reaction SiI₃(g) + e⁻ → SiI₂⁺(g) + I⁻(g) + e⁻ | PBE0-D3(BJ)//ωB97X-D3(BJ) (remark: not checked against measurements) | thermochemical threshold energy at 0 K 7.37 eV
reactant complex of the gas-phase oxidative addition Mo(CH2CHCH2)Cp(CO) + SiH2Cl2 → MoH(CH2CHCH2)(SiHCl2)Cp(CO), multiplicity: singlet | ωB97X-D3(BJ) | entropy at 298 K and 1 bar relative to the separated reactants -176.8 J/(mol K) | Mo-Cl distance (additional bond between the two reactants) 2.59 Å | Mo-Cl Mayer bond order (additional bond between the two reactants) 0.38 | total Hirshfeld charge on the first reactant's atoms -0.10 e
SiClI₃ adsorbed on Ni-terminated δ-Ni₂Si(100) (axes b < a < c) | detailed balance with unit sticking on RPBE//rev-vdW-DF2 (remark: the same calculation in rev-vdW-DF2 missed its lab check on binding energies; some starts fell apart, so it may be short-lived) | log10 of the desorption rate constant in s⁻¹ (200 °C) 12.4 | log10 of the desorption rate constant in s⁻¹ (300 °C) 13.2 | log10 of the desorption rate constant in s⁻¹ (400 °C) 13.7
the gas-phase ion-pair formation e⁻ + ZrOF2 → ZrOF⁺ + F⁻ + e⁻ | ωB97M-V//ωB97X-D3(BJ) (remark: not checked against measurements) | thermochemical threshold energy at 0 K 10.33 eV
Co(0001) with 4.8 F/nm² on the terrace, etch step *CoF + *F → CoF2(g) (the Co is an adatom, and takes F from the terrace), A = 0.84 nm² per surface cell | rev-vdW-DF2//r2SCAN+rVV10 (remark: not checked against measurements; the initial surface has a lower form) | reaction energy (to the adsorbed products, before desorption) -0.14 eV
nitrided SiO₂/Si(001), added F atom (bonded to 1 Si at 1.62 Å; 1.0 Å into the Si from the interface) at a regular Si-Si bond with added F (charge -1; 1.2 Å into the Si from the interface) in a stack | r2SCAN ΔSCF on HSE06 geometries (remark: atoms' shifts narrowly missed their lab check; one small model of the interface; atoms move off their sites) | core-level F 1s binding energy (from the valence band maximum of Si, calibrated to one measured line) 684.90 eV
clean Al(100) surface after uptake of 18.9 H atoms/nm², A = 1.27 nm² per surface cell | r2SCAN+rVV10 | number of broken back bonds in the cell 0.0
Sc₂O₃ (amorphous), reaction Sc-O + H2O → Sc-OH + H-O of one molecule with one Sc-O bond, at one 2.11 Å bond picked for a low transition state and for a low product, with the attacked Sc bonded to 6 O, and the leaving O to 4 Sc at angles of 101°, 104° and 113° to the bond | r2SCAN+rVV10 (remark: this method missed its lab check on reaction energies; a learned potential made the glass; other bonds change too; the search is unsure in glasses with a metal; the attacked bond doesn't fully break) | free energy of reaction (each gas at 1 bar, 25 °C) -0.44 eV | free energy of reaction (each gas at 1 bar, 400 °C) 0.19 eV | free energy of reaction (each gas at 1 bar, 900 °C) 1.00 eV
gas-phase reaction ZrMe4 + H2O → ZrMe3(OH) + CH4 | transition-state theory on PBE0-D3(BJ) (remark: not checked against measurements; the reactants first form a complex; the barrier from the reactants' complex may be much higher) | log10 of the rate per molecule in s⁻¹ under 100 Pa of the co-reactant (200 °C) 4.4 | log10 of the rate per molecule in s⁻¹ under 100 Pa of the co-reactant (300 °C) 4.2 | log10 of the rate per molecule in s⁻¹ under 100 Pa of the co-reactant (400 °C) 4.1
cyclo[C(CH₂CH₃)CH₂CH₂CH₂CH₂CH₂]_ads → cyclo[C(CH₂CH₃)CH₂CH₂CH₂CH₂CH]_ads + H_ads at the molybdenum (321) surface | harmonic transition-state theory on rev-vdW-DF2 (remark: this method missed its lab check on barriers) | log10 of the forward rate constant in s⁻¹ (200 °C) 12.0 | log10 of the forward rate constant in s⁻¹ (300 °C) 12.3 | log10 of the forward rate constant in s⁻¹ (400 °C) 12.4 | log10 of the backward rate constant in s⁻¹ (300 °C, per site at unit coverages) 5.2
SiOCN (amorphous, 11 at% H, model formula Si₄₀O₄₀N₁₈C₁₀H₁₄), reaction Si-N + HCl → Si-Cl + H-N of one molecule with one Si-N bond, for the bond with the lowest-lying transition state identified | rev-vdW-DF2 on r2SCAN+rVV10 geometries (remark: barely checked against measurements; the glass is a bond-switching model; probably about 0.2 eV too low, to judge by coupled cluster on molecules; the attacked bond doesn't fully break) | activation barrier (from the molecule's lowest state beside the bond) 0.09 eV
CH₃NH₂* → CH₃NH* + H* on Ir(111) | harmonic transition-state theory on r2SCAN+rVV10//rev-vdW-DF2 (remark: the same calculation in rev-vdW-DF2 missed its lab check on barriers) | log10 of the forward rate constant in s⁻¹ (200 °C) 1.5 | log10 of the forward rate constant in s⁻¹ (300 °C) 3.5 | log10 of the forward rate constant in s⁻¹ (400 °C) 4.9 | log10 of the backward rate constant in s⁻¹ (300 °C, per site at unit coverages) 4.7 | log10 of the reaction probability per collision from the gas (300 °C) 0.0
the reaction CHNH2* → NH2* + CH* on Ru(10-11) | harmonic transition-state theory on RPBE//rev-vdW-DF2 | log10 of the forward rate constant in s⁻¹ (200 °C) 3.8 | log10 of the forward rate constant in s⁻¹ (300 °C) 5.5 | log10 of the forward rate constant in s⁻¹ (400 °C) 6.7 | log10 of the backward rate constant in s⁻¹ (300 °C, per site at unit coverages) -5.9
CH₂C adsorbate on the Al/Ni-terminated NiAl(110) facet | rev-vdW-DF2 | net Bader charge on the adsorbate -1.30 e | work function change on adsorption (one adsorbate per 0.94 nm²) -0.21 eV | highest harmonic wavenumber of the adsorbate 3027 cm-1
diamond cubic silicon, Feᵢ defect, minimum-energy configuration at every charge state | DFT-HSE06 | change in formation energy at a hydrostatic volume change of -1.5% (charge 0) 11 meV | change in formation energy at a hydrostatic volume change of +1.5% (charge 0) -10 meV | change in formation energy at -2% biaxial strain in the (001) plane in the most favourable orientation (charge 0) 17 meV | change in formation energy at +2% biaxial strain in the (001) plane in the most favourable orientation (charge 0) -20 meV | change in formation energy at -1% strain under uniaxial stress along [110] in the most favourable orientation (charge 0) 4 meV | change in formation energy at +1% strain under uniaxial stress along [110] in the most favourable orientation (charge 0) -5 meV
Gd-doped monoclinic Hf₀.₅Zr₀.₅O₂ (P21/c) with Gd on 6.25% of cation sites and charge-compensating vacancies on 1.56% of O sites, lattice-matched to the polar phase's (001) plane under -2% biaxial strain, own minimum-energy orientation, cation disorder from a single Hf₁₅Zr₁₅Gd₂O₆₃ SQS | HSE06 on r2SCAN+rVV10 geometries (remark: not checked against measurements; 4f levels left out) | calculated band gap (counting any defect levels) 5.3 eV